Simulation summary

## amorphous mixed oxide of indium, gallium and zinc in the atomic proportions 2:1:1, O atom (bonded to 1 In and 2 Ga; 3.57 Å from the defect) at an O vacancy holding one H (charge +1; as H on metal; the missing O was bonded to 1 In, 1 Ga and 2 Zn; nearest metals In at 1.9 Å, Zn at 2.0 Å, Zn at 2.1 Å, Ga at 2.2 Å and Ga at 3.6 Å)
LAK on r²SCAN geometries results
remark: such values missed their lab check; a learned potential made the glass
C_Q (e²qQ/h) of ¹⁷O: 3.62 MHz

## amorphous-phase InGaZnO₄, O atom (neighbours Ga at 1.90 Å (which has 5 O), Zn at 2.01 Å (5 O), In at 2.12 Å (6 O), Zn at 2.44 Å (4 O), In at 2.64 Å (6 O); 2.62 Å from the defect) at interstitial H (charge -1; as H on metal; nearest metals Zn at 1.6 Å, In at 2.1 Å, Zn at 2.8 Å, In at 3.0 Å and Ga at 3.3 Å)
r2SCAN results
remark: such values missed their lab check; a learned potential made the glass; usually not the lowest form at this charge; the sign means little, as η is near 1
C_Q (e²qQ/h) of ¹⁷O: 2.80 MHz
EFG tensor asymmetry: 0.98